Computed values

## tetragonal TaNbRu6 (P4/mmm), (100) in-plane biaxial strain of +0.75%
DFT-PBEsol results
density of states N(E) averaged over approximately EF ± 0.2 eV: 1.150 states/eV per atom
strain-induced change in total energy: 1.775 meV atom⁻¹
average in-plane stress (tensile positive): 2.618 GPa

## B82 Ni2In
DFT (r2SCAN) results
remark: doubtful: the average over energy may be far from the value at the Fermi level itself, and can even change the other way
density of states N(E) averaged over approximately EF ± 0.2 eV: 0.578 states/eV per atom

## B2 RhAl, pressure: 7.5 GPa
DFT-PBE results
density of states N(E) averaged over approximately EF ± 0.2 eV: 0.260 states/eV per atom
avg. Fermi velocity vF: 5.809 10⁵ m/s

## IrO2 (P42/mnm), -4.5% uniaxial strain along [001], other dimensions held
revTPSS results
density of states N(E) averaged over approximately EF ± 0.2 eV: 0.444 states/eV per atom

## orthorhombic CaMn2O3 (Cmmm)
DFT-PBE results
density of states N(E) averaged over approximately EF ± 0.2 eV: 0.406 states/eV per atom
spin polarization around the Fermi energy: -39.97 %
maximum site-projected spin moment: 3.270 μB

## rhombohedral HfZr2Nb2N5 (R3m)
r²SCAN+SOC results
density of states N(E) averaged over approximately EF ± 0.2 eV: 0.340 states/eV per atom

## orthorhombic HfZr2TaSi4 (Pmm2)
DFT-PBE results
density of states N(E) averaged over approximately EF ± 0.2 eV: 0.475 states/eV per atom

## monoclinic Ir2PtNiSi4 (Pm)
vdW-DF-C09 results
density of states N(E) averaged over approximately EF ± 0.2 eV: 0.244 states/eV per atom

## monoclinic WMo5 (P2/m), -1.5% strain applied along the [100] axis
WC results
density of states N(E) averaged over approximately EF ± 0.2 eV: 0.589 states/eV per atom

## Hf3V3C4 (P3m1)
DFT (r2SCAN) results
density of states N(E) averaged over approximately EF ± 0.2 eV: 0.354 states/eV per atom

## tetragonal InAuO (P4/mmm)
DFT-PBEsol results
density of states N(E) averaged over approximately EF ± 0.2 eV: 0.326 states/eV per atom
avg. Fermi velocity vF: 6.365 10⁵ m/s

## Ag3As (Pmm2), -1% biaxial strain in the (001) plane
SCAN results
density of states N(E) averaged over approximately EF ± 0.2 eV: 0.298 states/eV per atom
avg. Fermi velocity vF: 7.863 10⁵ m/s